Calculated properties

compound	symmetry	system	method	remark	E_f [eV/atom]
Pd3Ir3GeSi2	P-6	-	GGA-PBE	doubtful: it includes the strain energy of another functional's geometry	-0.44
Ti3Al5	Pmmm	-	GGA-PBEsol	-	-0.42
cadmium zinc oxide (Cd5ZnO6)	P-3m1	-	SevenNet-0 (machine-learned potential)	-	-1.08
ordered Al0.75Ga0.25P	P-43m	-	rSCAN	-	-0.70
SiGe5P8	Pm	-	r²SCAN	-	0.21
WNbCo4 intermetallic	F-43m	-	GGA-PBEsol	-	-0.10
barium titanium hafnium oxide (BaTi2HfO6)	I-42m	-	SevenNet-0 (machine-learned potential)	-	-2.94
NiCo2S4	Fd-3m	-	GGA-PBEsol	-	-0.59
NiGeS2	P-3m1	-	GGA-PBEsol	-	-0.24
Sn3S4Se2	C2/m	C2/m order with 50% unlike pairs	PBE+D3(BJ)	-	-0.49
HgBe7S6Te2	P3m1	-	SevenNet-0 (machine-learned potential)	-	-0.65
Si3P4	P6_3	-	GGA-PBE	-	0.06
iron cobalt tungsten oxide (FeCo2WO6)	P1	-	PBE+U	-	-1.67
hafnium titanium tantalum nitride (Hf2Ti3TaN6)	Cm	-	r²SCAN	-	-1.77
Ag4TiSe2S2	P-42_1m	-	GGA-PBE	doubtful: it includes the strain energy of another functional's geometry	-0.43
ordered GaSe0.75S0.25	P3m1	-	PBE+D3	doubtful: it includes the strain energy of another functional's geometry	-0.63
SbBiSeTe2	-	two-dimensional crystal	PET-OMAD-S (machine-learned potential)	-	-0.22
WMoSe4	-	sheet	PET-MAD-S 1.6 (machine-learned potential)	-	-0.59
lanthanum silver silicide (LaAg3Si2)	P6/mmm	-	GGA-PBE	doubtful: it includes the strain energy of another functional's geometry	-0.11
ZrVSiGe	Pmm2	-	PW91	doubtful: it includes the strain energy of another functional's geometry	-0.30
copper cobalt tin sulfide (Cu2CoSnS4)	C2	-	GGA-PBE	-	-0.32
lutetium bismuth phosphide (Lu4Bi3P)	Pm-3m	-	PBE+D4	-	-0.86
indium scandium aluminum selenide (InScAl2Se6)	Cm	-	LAK	doubtful: it includes the strain energy of another functional's geometry	-1.03
BaPbHf2O6	Pmm2	-	SevenNet-l3i5 (machine-learned potential)	-	-2.97